First-principles data

Crystal & Space group & Case & Method & Remark & Energy relative to the Cmmm order [meV/atom] \\
\hline
HfTi$_{2}$Zn$_{2}$Al$_{2}$ & C2/m, no. 12 & - & HSE12s & doubtful: it includes the strain energy of another functional's geometry & -8.495 \\
Sc4Te3Se & Fm-3m & - & DFT-PBEsol & doubtful: two programs disagree under PBEsol & 45.87 \\
CaSnBi$_{2}$O$_{8}$ & Imm2, no. 44 & - & TPSS & doubtful: it includes the strain energy of another functional's geometry & 40.18 \\
Ga$_{2}$SbAs & Pmn2$_{1}$, no. 31 & - & DFT-r2SCAN & doubtful: a label or description may not fit the structure that was computed & 18.75 \\
Y$_{4}$BSeS$_{2}$ & Imma, no. 74 & Imma order with 62% unlike pairs & r2SCAN+SOC & doubtful: it includes the strain energy of another functional's geometry & 99.91 \\
TaMo$_{6}$Cr & C2/m, no. 12 & C2/m order & DFT-HSE06 & doubtful: it includes the strain energy of another functional's geometry & -17.42 \\
Zr$_{3}$TiSe$_{8}$ & Immm, no. 71 & - & N12 & doubtful: it includes the strain energy of another functional's geometry & 1.366 \\
NiRuAl3 & I4mm & - & DFT-HSE06 & doubtful: it includes the strain energy of another functional's geometry & -64.99 \\
Y$_{4}$AsP$_{2}$Sb & P2/m, no. 10 & - & MACE-MPA-0 (machine-learned potential) & - & -26.23 \\
Ca2SiTe4 & Imma & Imma order with 62% unlike pairs & DFT-HSE06 & doubtful: it includes the strain energy of another functional's geometry & 237.3 \\
YTaBi2O8 & Cmm2 & - & SevenNet-0 (machine-learned potential) & doubtful: the cells may differ in a second way, such as a distortion that only some of them made, so their differences needn't come from the stated change & -19.32 \\
Sr2Ni4Mg3Zn3 & P6/mmm & - & LDA (VWN) & doubtful: it includes the strain energy of another functional's geometry & 11.35 \\
Pb4SSeTe2 & Imma & Imma order with 62% unlike pairs & N12-SX & doubtful: it includes the strain energy of another functional's geometry & -9.658 \\